Calculated properties

| crystal | symmetry | functional | result |
|---|---|---|---|
| Ta₃BC₂ | I4/mmm | r2SCAN | mean Bader charge on tantalum atoms 1.87 e; mean Bader charge on boron atoms -1.68 e; mean Bader charge on carbon atoms -1.97 e |
| Ta₂Co₃Ir₃ | Pmmm | r2SCAN | mean Bader charge on tantalum atoms 1.56 e; mean Bader charge on cobalt atoms -0.04 e; mean Bader charge on iridium atoms -1.00 e |
| Hf₂ZrIr₂CuAl₃ | Amm2 | r2SCAN | mean Bader charge on hafnium atoms 1.68 e; mean Bader charge on zirconium atoms 1.64 e; mean Bader charge on iridium atoms -3.06 e; mean Bader charge on copper atoms -2.64 e; mean Bader charge on aluminum atoms 1.25 e |
| TlAuCl₃ | C2/m | r2SCAN+rVV10 | mean Bader charge on thallium atoms 0.78 e; mean Bader charge on gold atoms 0.56 e; mean Bader charge on chlorine atoms -0.45 e |